Q: What does r2SCAN give for triclinic KAg$_2$ZrF$_8$ (P$\bar{1}$)?
A: The CBM effective mass is 26.00 m_0.

Q: What does r²SCAN+rVV10 give for Ba2CeZnS5 (Cmc21)?
A: The CBM effective mass is 29.00 m_0.

Task: estimate the r2SCAN result for monoclinic LaYO$_3$ (C2).
Answer: CBM effective mass 0.69 m_0

Q: What does r²SCAN+U give for trigonal AgCoScF$_6$ (P$\bar{3}$1c)?
A: The CBM effective mass is 0.85 m_0.

Task: estimate the r²SCAN+U result for LiBi2MnO6 (R3).
Answer: CBM effective mass 7.20 m_0

Task: estimate the r2SCAN result for monoclinic BaLa$_2$TeO$_7$ (P2$_1$/c).
Answer: CBM effective mass 0.87 m_0

Task: estimate the r²SCAN+U result for triclinic CaFeP$_2$O$_7$ (P$\bar{1}$).
Answer: CBM effective mass 17.00 m_0

Q: What does r²SCAN+rVV10 give for Sr2SI2 (R-3m)?
A: The CBM effective mass is 0.80 m_0.